Computed values

Task: estimate the r2SCAN result for monoclinic TiHfSr2O6 [P21, no. 4].
Answer: ρ_calc 6.39 g/cm^3, formation energy with respect to competing phases 16 meV/atom and cohesive energy 6.71 eV/atom

Q: What does r²SCAN linear response, mean field give for orthorhombic CdMn4Li2P4 [Pmm2, no. 25] (transition: Curie)?
A: The Curie temperature T_C in the mean-field approximation (linear-response method) is 1169 K.

Q: What does HSE06 give for triclinic Au2MgF8 [P-1, no. 2]?
A: The calculated E_g^dir is 3.40 eV.

Task: estimate the HSE06 result for Tl4(OCN)Cl3 [Cm].
Answer: calculated bandgap energy 3.50 eV

Task: estimate the r2SCAN result for monoclinic Cu6NaRbS4 [Cm, no. 8].
Answer: ρ_calc 4.90 g/cm^3, formation energy with respect to competing phases 37 meV/atom and cohesive energy 3.62 eV/atom

Q: What does r2SCAN give for orthorhombic VTi2Sb [Ama2, no. 40]?
A: The magnetic moment is 0.00 μB/atom.

Task: estimate the r²SCAN+U result for rhombohedral VAlF6 [R-3, no. 148].
Answer: bulk modulus B 36 GPa

Task: estimate the r2SCAN result for orthorhombic RhCuCl4 [Imma, no. 74].
Answer: magnetic moment 0.09 μB/atom